Simulation summary

At the DFT (r2SCAN) level, a Ga atom (neighbours O at 1.86, 1.88 and 1.88 Å; H at 1.57 Å; nearest metal Zn at 2.94 Å; 1.57 Å from the defect) at an O vacancy holding one H (charge -1; as H on metal; the missing O was bonded to 2 Ga and 2 Zn; nearest metals Ga at 1.8 Å, Zn at 2.5 Å, Ga at 2.9 Å, In at 3.3 Å and Zn at 3.5 Å) in InGaZnO4 in a low-density amorphous state at 5.24 g/cm³ (remark: not checked against measurements; a learned potential made the glass; it may ionize in a larger cell; metals trap two of the electrons, and in HSE06 such forms are almost never as stable as charge +1; includes a lasting rearrangement of the glass; without the cell's charged background, about 0.2 eV higher per unit of positive charge; with the core hole its sign may differ) shows an initial-state Ga 1s core-level shift (CLS) from the mean Ga binding energy in the defect-free film of -0.10 eV and a Ga 1s binding energy shift in the initial-state approximation, relative to the same atom without the defect of -0.24 eV. At the DFT (r2SCAN) level, a Ga atom (bonded to 4 O; 2.81 Å from the defect) at an O vacancy (charge +2; the missing O was bonded to 1 In and 2 Ga; nearest metals Ga at 2.3 Å, Ga at 2.3 Å, Ga at 2.6 Å, Ga at 2.8 Å and In at 3.1 Å) in amorphous In-Ga-O with In:Ga = 1:1 (remark: not checked against measurements; a learned potential made the glass; without the cell's charged background, about 0.2 eV higher per unit of positive charge; with the core hole its sign may differ) shows an initial-state Ga 1s core-level shift (CLS) from the mean Ga binding energy in the defect-free film of 0.52 eV and a Ga 1s binding energy shift in the initial-state approximation, relative to the same atom without the defect of 0.08 eV.